Compound; Functional; Remark; Segregation energy relative to the same defect in bulk CoSi₂ (negative = favourable) [eV]
diffusion of the interstitial C along the Σ3 (112)[1-10] symmetric tilt grain boundary in fluorite CoSi2; DFT (PBEsol); "not checked against measurements; some host atoms leave their sites in the lowest form; the defect's lowest form includes an antisite, and might come apart"; -0.62